DFT results

| Formula | System | Functional | Remark | Bader charge of Si (ground state) [e] | Bader charge of Si (with the core hole, counting its charge) [e] |
|---|---|---|---|---|---|
| clean, dimerized Si$_{0.5}$Ge$_{0.5}$(100) with p(2x2) dimer buckling | surface Si atom (bonded to Si and 2 Ge, and to S of the adsorbate; 0.7 Å below the adsorbate-free surface's top heavy atom) beside intact adsorbed H2S, adsorbed at a surface density of 0.82 × 10¹⁴ per cm² | r²SCAN on r²SCAN+rVV10 geometries | one random arrangement of the alloy; at best metastable, as a reacted form is lower | 0.26 | -0.47 |